compound	space group	theory	energy above hull [meV/atom]	cohesive energy [eV/atom]	density [g/cm³]
CsLa<sub>2</sub>CuSe<sub>4</sub>	Cmcm, no. 63	r²SCAN+rVV10	0.0	4.86	5.48